- Ho6PtAu [Amm2, #38]: r2SCAN (remark: 4f moments left out; the magnetic order is undecided) total magnetic moment per atom 0.33 Bohr magnetons per atom